Simulation summary

DFT (PBEsol) predicts that a single Mo adatom on Mo(110) under 3% of biaxial compression (remark: the same calculation in r2SCAN+rVV10 missed its lab check on metal adatoms) has an atomic adsorption energy with respect to the isolated atom (negative means binding) of -5.824 eV.
ωB97M-V//ωB97X-D3(BJ) predicts that gaseous WCpH2 (name: (cyclopentadienyl)dihydridotungsten) (remark: a ground state's spin is unsure) has a proportion of W 5d character in the vertically ionised molecular orbital of 81 %, a proportion of C 2p character in the vertically ionised molecular orbital of 7 %, a proportion of H 1s character in the vertically ionised molecular orbital of 7 % and a root-mean-square radius of the orbital emptied on vertical ionisation of 1.5 Å.
DD-r²SCAN + one-dimensional multiphonon theory with HSE06 coupling gives an oxygen interstitial defect (O<sub>i</sub>) in beta-Si<sub>3</sub>N<sub>4</sub> (spin state with total moment 1 μB for defect charge -1 and 0 μB for defect charge -2) (remark: one charge is never the lowest (negative U); the carrier changes its orbital on the way; one vibration describes it poorly; from an extrapolated curve; near or past the s-wave limit, so it only shows fast capture; such values missed their lab check badly, and real capture can be far faster) a σ<sub>p</sub> (direct multiphonon, 300 K, q = -2) of 4.5e-14 cm².
ωB97M-V//PBE0-D3(BJ) gives the gas-phase reaction AlH2I → AlH + HI (remark: not checked against measurements) a reaction enthalpy ΔH<sub>r</sub> at T = 298 K of 256.1 kJ mol⁻¹, a reaction Gibbs free energy at 298 K and 1 bar of 220 kJ mol⁻¹, a reaction Gibbs free energy at 500 K and 1 bar of 195 kJ mol⁻¹ and a reaction Gibbs free energy at 700 K and 1 bar of 171 kJ mol⁻¹.
HSE06-D3(BJ)//r²SCAN+rVV10 predicts that the etch step (*Si)(*SiH)2Si(OH) + H2O(g) + H2O(g) → (*Si)(*SiH)Si(OH)2 + *SiH2 + H2O(g) (H2O breaking the Si-Si chain bond, with a second H2O as the proton's relay) on (110) surface of silicon with every outermost atom terminated by a single hydrogen atom (1.25 nm² supercell) (remark: its k-points omit Γ, so the gap may be too wide) has a theoretical E<sub>g</sub> of the thin slab before reaction, surface states included of 2.51 eV, a highest occupied level of the slab relative to the vacuum level before reaction of -5.63 eV, a lowest unoccupied level of the slab relative to the vacuum level before reaction of -3.12 eV, a theoretical thin-slab band gap including surface states at the transition state of 2.41 eV, a theoretical gap between the highest occupied and lowest unoccupied levels of the thin slab, surface states included, after the step and loss of any gaseous product of 2.48 eV and an E<sub>HOMO</sub> of the reacted slab (E<sub>vac</sub> = 0, any gas product removed) of -5.43 eV.
hybrid DFT (HSE06) predicts that a Si atom (bonded to 1 H at 1.44 Å and 3 O at 1.61 to 1.64 Å; bonded to the added H; 1.5 Å into the amorphous SiO2 from the interface) at interstitial H (charge -1; 1.3 Å into the amorphous SiO2 from the interface) in a stack of monoclinic HfO2(001) on amorphous SiO2 (remark: one small model of the interface) has a net charge on Si from ground-state IAO population analysis of 1.53 e.
HSE06+D3(BJ)//r²SCAN+rVV10 predicts that Ni_6 on single-layer MoSe<sub>2</sub> (not reacted with the substrate) (remark: the same calculation in r2SCAN+rVV10 missed its lab check; the program warned about an electronic state; the flat form isn't level) has an energy of the heaped or upright form less the flat-lying form of -1.12 eV.
hybrid DFT (HSE06) predicts that wurtzite Al0.67Sc0.33N with La on 16.7% of the cation sites (stress-free, one quasi-random Al24Sc16La8N48 cell) (remark: this method missed its lab check) has a theoretical bandgap (counting any defect levels) of 3.3 eV.
HSE06-D3(BJ)//r²SCAN+rVV10 gives the reaction Ru(tmm)(CO)3 → Ru(tmm)(CO)2* + CO (Ru(tmm)(CO)3 = tricarbonyl(trimethylenemethane)ruthenium) at a full inhibitor layer of 1,2,4-triazole (bound by triazole + OH* → C2H2N3* + H2O; 3.4 per nm²), less one molecule per cell, on amorphous SiO<sub>2</sub> with 4.1 OH per 100 Å² of surface (1.45 nm² surface unit cell) (remark: not checked against measurements; one patch of a glass that a learned potential made; the slab has a lower form) a TS energy relative to separated reactants of 1.29 eV, an E<sub>TS</sub> − E<sub>IS</sub>, with the adsorbed state as initial state (IS) of 1.99 eV, a ΔE<sub>TS</sub>, inhibited minus uninhibited surface, each at its best site of 0.35 eV, a ΔE<sub>rxn</sub> (separated reactants → adsorbed products) of 0.98 eV and a ΔE, separated reactants → separated products of 1.26 eV.
transition-state theory on RPBE with r²SCAN+rVV10's prefactor gives an individual Ru adatom on Cu(111) in the presence of 0.25 ML of coadsorbed I (remark: not checked against measurements; the adatom is metastable, as it's lower once it enters or rearranges the surface; functionals disagree on its spin; the added element's arrangement is assumed) an adatom hop rate per path along the easy diffusion direction at 25 °C of 7e+10 s⁻¹ and an adatom hop rate per path along the easy diffusion direction at 100 °C of 1.5e+11 s⁻¹.
harmonic transition-state theory on r²SCAN+rVV10//rev-vdW-DF2 predicts that the decomposition of chemisorbed or physisorbed SiF<sub>2</sub>I to surface-bound SiFI and F on Co/Si-terminated CoSi(100) (remark: the same calculation in rev-vdW-DF2 missed its lab check on barriers; no saddle was found on the path; the slab's lower magnetic state isn't used) has a log10 of the forward rate constant in s⁻¹ at 200 °C of 6.9, a log10 of the forward rate constant in s⁻¹ at 300 °C of 8.1, a log10 of the forward rate constant in s⁻¹ at 400 °C of 8.9 and a log10 of the backward rate constant in site⁻¹ s⁻¹ at 300 °C and unit coverages of 11.7.
optB88-vdW//rev-vdW-DF2 gives the reaction Mo((CH3)3CNH)((CH3)3CN)(NH)* → Mo((CH3)3CN)(NH)* + (CH3)3CNH* on Mo/N-terminated β-Mo2N(001) (remark: the same calculation in rev-vdW-DF2 missed its lab check; the program warned about an electronic state) an E<sub>TS</sub> − E<sub>IS</sub>, with the adsorbed reactant as initial state of 0.57 eV.